Calculated properties

crystal & space group & case & theory & remark & result \\
\hline
α-cristobalite SiO2(101) with 4.9 single silanols per nm² & - & S atom (in CoHS; bonded to H and Co; accepting an H bond from O) of the adsorbed product of the step O-Co(C5H5)* + H2S → O-Co(SH)* + CpH (earlier: CoCp2 binds at O-H and loses Cp as CpH), coverage 0.61 per nm² & PBEsol ΔSCF on r2SCAN+rVV10 geometries & not checked against measurements; the product may have lower forms & S 2p3/2 BE shift from S with 2 bonded H neighbors in H₂S vapor -2.27 eV \\
amorphous In-Zn-O with In:Zn = 2:1 & - & Zn atom (bonded to 4 O; 3.57 Å from the defect) at interstitial H (charge -1; as a hydroxyl; nearest metals Zn at 2.4 Å, Zn at 2.5 Å, Zn at 2.5 Å, Zn at 2.6 Å and In at 3.0 Å) & LAK on r2SCAN geometries & such values missed their lab check; a learned potential made the glass; it may ionize in a larger cell; metals trap two of the electrons, and in HSE06 such forms are almost never as stable as charge +1 & ⁶⁷Zn C_Q 22.9 MHz \\
aqueous cleavage of the Si-Si bond of SiF-Si at a corner of a ten-atom cage cut from silicon and capped with H, as on a (111) face (a cluster model of silicon) by water (helped by NH3) & - & plus 3 explicit H2O, etchant conc. 1 M, proceeding associatively & r2SCAN-D4/SMD//B3LYP-D4 & this method missed its lab check & effective activation Gibbs energy at 25 °C (maximum rise above the lowest preceding minimum, reactants included) 44.0 kJ/mol; log10 of the Eyring rate constant per bond (s⁻¹) at 25 °C and 1 M etchant 5.1 \\
β-Ga2O3 & C2/m & Fe on Ga's site next to Zn on Ga's site, charge +1, spin 3/2, on the Ga site with 4 O at a mean 1.84 Å and the Ga site with 6 O at a mean 2.00 Å, about C1 symmetry, nucleus: O with 1 Fe at 1.90 Å and 3 Ga at 1.92 to 2.17 Å, 1.9 Å from the atom with the most spin & HSE06 & the ground state is unsure & oxygen-17 hyperfine interaction tensor eigenvalue closest to zero -6.54 MHz; ¹⁷O A-tensor eigenvalue of intermediate magnitude -7.78 MHz; largest-magnitude principal value of the ¹⁷O hyperfine tensor 7.87 MHz; core correction A_1c to the ¹⁷O Fermi-contact hyperfine coupling -3.66 MHz \\
Si & - & iron–boron defect pair (Feᵢ–B_Si), q = +1, point group Cs, approximately C_3v & PBEsol at r2SCAN's lattice & - & mean bond length d_B–Si from the defect B to its 4 nearest Si atoms (64-atom host supercell, 1×1×1 k-mesh) 2.112 Å \\
N dopant on the O site at the 180° (010) domain wall in orthorhombic Pca2_1 Hf₀.₅Zr₀.₅O₂ & - & with the tetragonal pattern kept and the polar layers in register, cations ordered in planes that alternate along c, at -1% biaxial strain across the polar axis, charge -1, defect at (0.25, 0.75, 0.25) of the non-polar parent's cell, 3-fold O site, one defect per 53 Å² of wall, wall moving with oxygen staying in its cation tetrahedron & r2SCAN on r2SCAN+rVV10 geometries & not checked against measurements & energy barrier for moving the defect-free domain wall over the same wall area 0.116 eV \\
Cu & Fm-3m & ordered alloy with Cr on 1 of 16 Cu sites, neutral Cu15Cr cell of symmetry Im-3m, in tension along [110], other stresses relaxed & r²SCAN & - & lateral strain ε_lat parallel to [001] at 1% axial extension -0.8 %; lateral strain ε_lat parallel to [001] at 2.5% axial extension -2.1 %; lateral strain ε_lat parallel to [001] at 5% axial extension -4.5 %; lateral strain ε_lat parallel to [001] at 6.2% axial extension -5.8 %; lateral strain ε_lat parallel to [001] at 7.5% axial extension -7.2 %; lateral strain ε_lat parallel to [001] at 8.1% axial extension -7.9 % \\
TiAl3 & I4/mmm & Cd migration by the vacancy mechanism, on Al's site, paired with a vacancy of Al & PBEsol on r2SCAN geometries & not checked against measurements; an upper bound; activation energies built on it missed their lab check & E_m in the (001) plane 0.91 eV; upper limit on the migration energy for diffusion in all three dimensions 1.51 eV; peak energy of the highest impurity–vacancy exchange step, measured from the most strongly bound impurity–vacancy pair 0.85 eV \\
cubic Au & Fm3̄m, No. 225 & free-standing 0.71 nm thick (111) film, 3 atomic layers thick, top surface covered by an ordered fluorine overlayer at 6.8 atoms nm⁻², T = 300 K, current ∥ [101̄] & PBEsol + non-self-consistent spin-orbit coupling on rescaled r2SCAN geometries & not checked against measurements & G_ball/W 5.59 G₀/nm; ballistic conductance per unit area 0.613 ×10¹⁵ S/m²; ratio of ballistic conductance per cross-sectional area to that of the bulk 0.669; conductivity relative to bulk at the same constant relaxation time 0.463; G_bal/G_bal,clean along the same crystal direction 0.612 \\
gas-phase protolysis MnCp2 + CH3CH2OH → Mn(CH3CH2O)Cp + CpH & - & - & ωB97X-D3(BJ) & a ground state's spin is unsure & length of the first reactant's manganese–carbon bond undergoing reaction 2.39 Å; MBO(Mn–C) for the reacting bond in the first reactant 1.41; Hirshfeld stockholder charge of the first reactant's manganese atom 0.37 e \\
ScF₃(100) (6-fold coordinated site) & - & reaction Sc* + F* + Ga(NMe2)3(g) → Sc(NMe2)* + GaF(NMe2)2(g) at a top Sc atom (originally bonded to 6 F), A = 1.62 nm² per surface cell & HSE06-D3(BJ)//r2SCAN+rVV10 & not checked against measurements & reaction energy of the ligand's uptake 0.47 eV \\
amorphous Ga-Zn-O with Ga:Zn = 1:2 & - & O atom (neighbours Zn at 1.97 Å (which has 4 O), Ga at 1.99 Å (4 O), Zn at 2.02 Å (4 O), Zn at 2.03 Å (4 O); 3.78 Å from the defect) at an O vacancy with one H 4.0 Å away (charge -1; as H on metal; the missing O was bonded to 1 Ga and 2 Zn; the metals nearest to the vacant site are Zn at 1.4 Å, Zn at 1.7 Å, Ga at 2.1 Å, Ga at 3.1 Å and Zn at 3.2 Å) & LAK ΔSCF on r2SCAN geometries & not checked against measurements; a learned potential made the glass; metals trap two of the electrons, and in HSE06 such forms are almost never as stable as charge +1; without the cell's charged background, about 0.2 eV higher per unit of positive charge & core-electron binding energy shift ΔCEBE of O 1s from the O mean in the defect-free film -0.05 eV \\
bond-breaking step that turns adsorbed CH₂CCHC into adsorbed CHCCHC plus hydrogen adatom on Al/Ru-terminated RuAl(110) & - & - & harmonic transition-state theory on optB88-vdW//rev-vdW-DF2 & the same calculation in rev-vdW-DF2 missed its lab check on barriers & lg(k_fwd/s⁻¹) at 200 °C 9.4; lg(k_fwd/s⁻¹) at 300 °C 10.0; lg(k_fwd/s⁻¹) at 400 °C 10.4; lg(k_rev/s⁻¹) at 300 °C, site-normalised, unit coverages 6.8 \\
bare W(110) surface & - & band of the Mo-Cl stretch of Cl bonded to Mo and W (mixed with the Mo-Cl stretch of Cl bonded to Mo and two W; one mode per cell) at the reacting site before the step MoCl3* → MoCl2* + Cl* (earlier: MoCl5 dissociates at its bond to Cl, then the fragment gives Cl to the face), A_cell = 1.1 nm² & r2SCAN+rVV10 & such values missed their lab check in r2SCAN+rVV10; one Cl had left the Mo atom beforehand, which the equation doesn't show & harmonic frequency ω 308 cm-1 \\
cubic Al₃Sc & Pm3̄m, No. 221 & Br trapped at a vacancy of Al, Br with 4 Sc and 8 Al neighbors & r²SCAN & rough, from a coarse k-mesh & defect relaxation volume 12.4 Å³ \\
F⁻-induced W–O bond scission in the WO₃ model cluster WO₂(OH)-OWO₂OH in water & - & extra explicit waters: 6, etchant: 1 M, path: new group binds to the metal first & B3LYP-D4/C-PCM & this method missed its lab check; the metal has fewer neighbors than in many solids, so may react far more easily than its film; the metal may hold too few waters; ωB97M-V's barriers on metals are below measured ones; forms with a further bridge, which can be much lower, were left out & G(top) − G(bottom) at 25 °C for the two points that set the ωB97M-V barrier 43.8 kJ/mol \\
orthorhombic CMo₂ & Pbcn, No. 60 & ζ-Fe₂N-type (a < c < b), shear on the (010) plane in the [100] direction, all other stress components relaxed & r²SCAN & past the first instability in r2SCAN & min. optical phonon freq. (Γ point, 17.5% shear strain, imaginary if < 0) -0.34 THz; min. optical phonon freq. (Γ point, 21% shear strain, imaginary if < 0) -0.97 THz \\
AlN & - & vacancy–beryllium defect pair (Va_Al–Be_Al), charge-state-specific ground-state geometry & HSE06 & the spin is unsure; the pair may not be bound; not checked against measurements & ε(-1/-2) − E_VBM at ΔV/V = -1.5% (hydrostatic) 2.302 eV; ε(-1/-2) − E_VBM at ΔV/V = +1.5% (hydrostatic) 2.256 eV; (-1/-2) charge transition level above the VBM at -2% biaxial strain in the (001) plane 2.489 eV; (-1/-2) charge transition level above the VBM at +2% biaxial strain in the (001) plane 2.030 eV; Fermi level above E_V at which the stable charge state changes between -1 and -2, for the lowest-energy defect orientation at -1% strain under uniaxial stress along [100] 2.327 eV; Fermi level above E_V at which the stable charge state changes between -1 and -2, for the lowest-energy defect orientation at +1% strain under uniaxial stress along [100] 2.235 eV \\
halite-structure MgO with 1 Zr plus 2 Li on the Mg sublattice, 16 formula units per cell & - & lowest-energy arrangement identified, zero stress, space group Cm (No. 8) & DD-PBE0 on r2SCAN+rVV10 geometries & not checked against measurements & calculated bandgap energy 7.7 eV \\
zircon-type O₄SiZr & - & copper on the silicon site (Cu_Si), atoms exchanged with reservoirs of the pure elements & HSE06 & not checked against measurements & ΔH_f (E_F = E_VBM + E_g/2) 8.27 eV; equilibrium charge state for a mid-gap Fermi level -2 e; charge-state +1 formation energy (E_F at the VB maximum) 10.47 eV; charge-state 0 formation energy (E_F at the VB maximum) 10.97 eV; charge-state -1 formation energy (E_F at the VB maximum) 12.13 eV; charge-state -2 formation energy (E_F at the VB maximum) 14.73 eV \\
fourth intermediate in the aqueous cleavage of the Si-N bond of Si(CH3)(NH2)2-NHSiH3 (a cluster model of SiCN) by two HF & - & 3 further explicit waters, etchant at 1 mol/L, its parts already together, associative path; at this point: adduct & ωB97M-V/SMD//B3LYP-D4 & - & Si-N Wiberg bond order (bond to the leaving group) 0.44; partial charge on the central Si from IAO population analysis 1.75 e; IAO charge on the leaving N -0.96 e \\
bilayer of WSiGeN4 (N-Ge-N-W-N-Si-N from the bottom) on MoSi2N4 sliding from AbBcBbA BaAcAaB to AbBcBbA CbBaBbC stacking & - & anion positions in capital letters, lowest plane first, strained to remove the lattice mismatch & r2SCAN+rVV10 & not checked against measurements & unit-cell parameter 2.917 Å; in-plane strain ε_xx = ε_yy of the MoSi₂N₄ layer 0.9 %; biaxial strain of the WSiGeN4 (N-Ge-N-W-N-Si-N from the bottom) layer -0.94 %; absolute value of the vacuum potential step across an isolated WSiGeN₄ layer held at this lattice 0.557 V; change in the electrostatic potential offset (upper vacuum plateau minus lower) -82.1 mV; 2D ferroelectric polarization (half the magnitude of the out-of-plane dipole change per area on switching) 0.364 pC/m \\
orthorhombic PdSi & Pnma, No. 62 & interstitial carbon (Cᵢ) & PBEsol & not checked against measurements; a lower pair with a displaced host atom isn't counted & defect formation energy relative to the lowest-energy C site at the Pd-rich limit where a native defect becomes spontaneous 0.05 eV \\
bare (001) surface of C54-TiSi₂ & - & Ti atom (bonded to 4 I, and to 2 Si and 2 Ti of the surface) of intact adsorbed TiI4, at a coverage of 0.64/nm² & r2SCAN ΔSCF on r2SCAN+rVV10 geometries & its lab check passed, but had no case like this; the thin slab distorts; the surface is metastable, as it has a lower form; partly dissociated, with a bond stretched by over 18%; less sure for a transition metal in a compound & ΔBE(Ti 2p3/2) vs. the substrate peak 0.94 eV; initial-state term of ΔE_B(Ti 2p3/2) relative to the substrate line 1.35 eV; Ti 2p3/2 final-state shift vs. the substrate line -0.41 eV \\
SiO₂ on Si₀.₇₅Ge₀.₂₅(001) strained to the silicon lattice & - & Si dangling bond (backed by two Si and one Ge, a model of the Pb1 centre) with added O near the interface, located in Si₀.₇₅Ge₀.₂₅, interface 1 at a distance of 1.0 Å & HSE06 & one site in one model; the passivant also bonds to other atoms; its rebonding leaves an atom further out short of a bond; its depth differs with its charge & net spin magnetic moment in charge state +1 0.00 Bohr magnetons; shortest bond length of the O atom, to Si, charge state +1 1.633 Å; intrinsic atomic orbital (IAO) partial charge of O in charge state +1 -0.88 e \\
H interstitial near the amorphous La₂O₃/amorphous HfO₂ interface & - & d = 3.8 Å from interface 1 into a-HfO₂, bonding: 1 O (q = +1), 2 Hf + 2 La (q = -1) & HISS & one site in one model; its depth differs with its charge; the same calculation in HSE06 missed its lab check & effective electron correlation energy, U_eff, of the defect in charge state 0 -4.17 eV \\
HfSiO₄ glass & - & reaction Si-O + NH3 → Si-NH2 + H-O of one molecule with one Si-O bond, one low-TS site: 1.59 Å Si–O bond, target Si with 4 O nearest neighbours, departing O with 1 Si and 1 Hf nearest neighbours at an angle of 117° to the bond, pre-reaction complex & r2SCAN+rVV10 & a learned potential made the glass; other bonds change too & Bader effective charge of the Si being attacked 3.24 e; leaving O Bader charge -1.46 e; q_Bader(N of the molecule) -1.32 e; Bader charge q(H) of the transferred atom 0.48 e \\
hexagonal AlCTi₂(101̄0) & P6₃/mmc, No. 194 & MAX-phase structure, 15.9 Å slab, relaxed in the 1×1 cell, a corrugated cut whose sides interlock by 0.88 Å, with Al outermost on both sides & r²SCAN & r2SCAN probably overstates the clean faces' magnetism & WF 4.1 eV \\
ZnTe (F-43m) with 6.25% of the Zn atoms replaced by Ga (1.1×10²¹ cm⁻³) & - & periodic dopant array, charge state q = 0, cell fixed to the undoped r2SCAN+rVV10 lattice, no SOC & HSE06 on r2SCAN geometries & not checked against measurements; unreliable, as the coarse k-mesh may polarize the carriers falsely; its carriers are neither clearly free nor bound & net magnetisation per impurity atom 1 Bohr magnetons; atom-resolved magnetic moment M(Ga) 0.26 Bohr magnetons; spin moment on the atoms adjacent to Ga 0.40 Bohr magnetons \\
splitting of the silicon model compound Si(OH)₃-Si(SiH₃)₃ at the Si-Si bond by HF in water & - & plus 3 explicit H2O, etchant conc. 1 M, proceeding associatively & ωB97M-V/C-PCM//B3LYP-D4 & this method missed its lab check; in ωB97M-V/SMD it lies below a neighboring minimum, so is no barrier from that side & G(TS3, H transfer) − G(isolated reactants) at 25 °C 32.0 kJ/mol \\
gaseous Mn(allyl)2 & - & name: bis(allyl)manganese & binary-encounter-Bethe (BEB) theory on G0W0 levels//ωB97X-D3(BJ) & not checked against measurements; a ground state's spin is unsure & total electron impact ionisation cross-section at 8 eV 0.172 Å²; total electron impact ionisation cross-section at 10 eV 1.01 Å²; total electron impact ionisation cross-section at 12 eV 2.14 Å²; total electron impact ionisation cross-section at 15 eV 4.49 Å²; total electron impact ionisation cross-section at 20 eV 8.92 Å²; total electron impact ionisation cross-section at 30 eV 15.3 Å² \\
CH₃CH(CH₂)CH₃* dissociation to CH₃C(CH₂)CH₃* + H* on the (110) face of Al-terminated D0₂₃ (ZrAl3-type) ZrAl₃ & - & - & rev-vdW-DF2 & not checked against measurements & ΔE_r (each adsorbed species calculated separately) 0.12 eV \\